Simulation summary

[HSE06] wurtzite GaN (space group P63mc), As on N's site next to interstitial F, charge 0, spin 1/2, about Cs symmetry (remark: this charge is never the stable one): spin population summed over all As atoms = 0.38 electrons, spin population summed over all F atoms = 0.12 electrons, spin population summed over all Ga atoms = 0.20 electrons, spin population summed over all N atoms = 0.29 electrons
[DD-PBE0 on HSE06 geometries] AsGa, V_Ga–B_Ga pair, -1 charge state, spin-1, near-Cs symmetry: spin population summed over all As atoms = 1.69 electrons, spin population summed over all B atoms = 0.01 electrons, spin population summed over all Ga atoms = 0.30 electrons